Calculated properties

Task: estimate the HSE06 result for near-interfacial V_O defect containing 2 added H atoms, a-Al₂O₃ on a-InGa₃Zn₂O₈ (z = 0.4 Å into amorphous Al₂O₃, with z = 0 at interface 2) (remark: one site in one model; shallow levels aren't counted; the passivant doesn't stay bonded at the defect; includes a wider rearrangement of the stack).
Answer: stable charge with the Fermi level at the VBM of amorphous InGa3Zn2O8 4 e and stable charge with the Fermi level at the CBM of amorphous InGa3Zn2O8 2 e